Simulation summary

With SCAN, we obtain for AgSnN in P63mc, hexagonal a density of states within about 0.2 eV of the Fermi level of 0.030 states/eV per atom.

With revPBE, we obtain for NiPtGeSi in Pmn21 a density of states within about 0.2 eV of the Fermi level of 0.336 states/eV per atom.

With DFT (PBEsol), we obtain for CaLu2ZrCu4 in R-3m, rhombohedral a density of states within about 0.2 eV of the Fermi level of 0.765 states/eV per atom.

Calculations on TiNbO4 in Cmmm, orthorhombic with r2SCAN meta-GGA yield a density of states within about 0.2 eV of the Fermi level of 0.552 states/eV per atom.

Calculations on NiAgAl3 in P3m1 with DFT (PBE) yield a density of states within about 0.2 eV of the Fermi level of 0.201 states/eV per atom.

Calculations on NbMo3C2N2 in P3m1 (+3.6% biaxial strain in the (0001) plane) with DFT (PBE) yield a density of states within about 0.2 eV of the Fermi level of 0.310 states/eV per atom, an energy relative to the unstrained cell of 52.20 meV/atom and a mean in-plane stress, positive in tension of 20.63 GPa.

Calculations on SnSi3C2Ge2 in Pmm2 with DFT-LDA yield a density of states within about 0.2 eV of the Fermi level of 0.233 states/eV per atom.

Calculations on PbSiGe2 in R3m, rhombohedral (+2.4% uniaxial strain along [0001]) with DFT (PBE) yield a density of states within about 0.2 eV of the Fermi level of 0.170 states/eV per atom, a mean Fermi velocity of 6.527 10⁵ m/s, an energy relative to the unstrained cell of 4.091 meV/atom and a uniaxial stress, positive in tension of 1.899 GPa.

With DFT (PBE), we obtain for zirconium carbide (ZrC) in P63/mmc, hexagonal (started as NiAs type) a density of states within about 0.2 eV of the Fermi level of 0.284 states/eV per atom, a mean Fermi velocity of 4.266 10⁵ m/s and an energy relative to the rocksalt structure of 551.3 meV/atom.

Calculations on LiRuP in P-62m, hexagonal with DFT (PBE) yield a density of states within about 0.2 eV of the Fermi level of 0.284 states/eV per atom.

Calculations on Cr2GaAs in P21, monoclinic (+6.75% shear strain between [100] and [010]) with DFT-LDA yield a density of states within about 0.2 eV of the Fermi level of 1.101 states/eV per atom, a spin polarisation near the Fermi level of 14.58 % and a largest spin moment on one atom of 0.668 μB.

With vdW-DF2, we obtain for NbMoCo6 in P-6m2 a density of states within about 0.2 eV of the Fermi level of 1.002 states/eV per atom.

When SrRuO3 (perovskite, Pnma) is measured, the ordered moment is 1.4 μB (for Ru, neutron diffraction). With vdW-DF-cx, we obtain for SrRuO3 in Imma a density of states within about 0.2 eV of the Fermi level of 0.503 states/eV per atom, a spin polarisation near the Fermi level of -29.48 % and a largest spin moment on one atom of 1.230 μB.

Calculations on Cr4GaSiC2 in P-6m2, hexagonal with RPBE yield a density of states within about 0.2 eV of the Fermi level of 0.863 states/eV per atom.

Calculations on chromium phosphide (CrP) in P63/mmc, hexagonal with DFT-LDA yield a density of states within about 0.2 eV of the Fermi level of 0.591 states/eV per atom.

With DFT (PBEsol), we obtain for ordered NiGe0.5Si0.5 in P21/m, monoclinic (-0.8% biaxial strain in the (100) plane) a density of states within about 0.2 eV of the Fermi level of 0.286 states/eV per atom and a mean in-plane stress, positive in tension of -1.454 GPa.

Calculations on Hf4ZrCN4 in R3m, rhombohedral (+2.4% uniaxial strain along [1-100]) with DFT (PBE) yield a density of states within about 0.2 eV of the Fermi level of 0.302 states/eV per atom, an energy relative to the unstrained cell of 7.218 meV/atom and a uniaxial stress, positive in tension of 8.229 GPa.

Calculations on Co3PdNi2 in P3m1, trigonal with DFT (PBEsol) yield a density of states within about 0.2 eV of the Fermi level of 1.053 states/eV per atom, a spin polarisation near the Fermi level of -69.17 % and a largest spin moment on one atom of 1.856 μB.

Calculations on SiC in Cm with rSCAN yield a density of states within about 0.2 eV of the Fermi level of 0.201 states/eV per atom.

Calculations on HgMn2SSe2 in Imm2 (on the lattice of HgZn2SSe2) with DFT (PBE) (remark: doubtful) yield a density of states within about 0.2 eV of the Fermi level of 0.163 states/eV per atom and a spin polarisation near the Fermi level of -13.50 %.

Calculations on Sn2Ga2S5 in P-3m1, trigonal with r2SCAN meta-GGA yield a density of states within about 0.2 eV of the Fermi level of 0.166 states/eV per atom.

Calculations on Ti3CN2 in Immm, orthorhombic (-2.4% biaxial strain in the (010) plane) with r2SCAN meta-GGA yield a density of states within about 0.2 eV of the Fermi level of 0.336 states/eV per atom, an energy relative to the unstrained cell of 25.82 meV/atom and a mean in-plane stress, positive in tension of -18.19 GPa.

With MS2, we obtain for TaSiC2 in R3m, rhombohedral a density of states within about 0.2 eV of the Fermi level of 0.379 states/eV per atom and a mean Fermi velocity of 3.687 10⁵ m/s.

Calculations on Mn3Co3Ga2 in P-4m2, tetragonal with DFT (PBE) yield a density of states within about 0.2 eV of the Fermi level of 1.125 states/eV per atom, a spin polarisation near the Fermi level of -24.52 % and a largest spin moment on one atom of 2.538 μB.